Compound	Case	Functional	Remark	ΔE_seg (reference: solute at its most stable site in bulk Ru, negative = favourable) [eV]
interstitial O at the asymmetric 77° grain boundary (9 -5 -4 -3)/(-3 8 -5 -7) in hcp Ru	site ranked 60 of 116 from the most stable by a learned potential, 1.09 solute atoms per nm²	DFT (PBEsol)	not checked against measurements	-0.69